DFT results

crystal; symmetry; case; theory; result
orthorhombic BaTbAgTe3; Cmcm; (130)-oriented surface; the study of adsorption in HSE06 (starting from r²SCAN's structures); adsorption energy of CO by HSE06 -0.47 eV
CrIr7N16; P1; -; r²SCAN; "largest atomic moment 2.15 μB; magnetisation 0.00 T; size of the spin polarisation at Fermi level 0.00 %; lead of parallel spins over the best other order -20 meV per magnetic atom"
Ga2Si2O7; C2/c; -; HSE06; calculated least direct gap 5.94 eV
Zn3TeS2; Cc; Br on S's site; the study of a defect (r²SCAN, against HSE06's band edges); defect's formation energy in mid-gap, under the growth that favours it 0.28 eV